According to r2SCAN shifted to the HSE06 gap, rhombohedral NpMg2AgO6 (No. 146) has a refractive index at 589 nm (E ⊥ c) of 3.67 and a n (E ∥ c, λ = 589 nm) of 3.51.